Computed values

According to LAK on r2SCAN geometries, an O atom (bonded to 1 In, 1 Ga and 1 Zn; 3.92 Å from the defect) at interstitial H (charge -1; as H on metal; nearest metals Ga at 1.6 Å, Zn at 2.9 Å, Ga at 3.2 Å, In at 3.2 Å and Ga at 3.3 Å) in amorphous InGaZnO4 (a-InGaZnO4) (remark: such values missed their lab check; a learned potential made the glass; usually not the lowest form at this charge) has a quadrupole coupling C_Q of ¹⁷O of 4.71 MHz.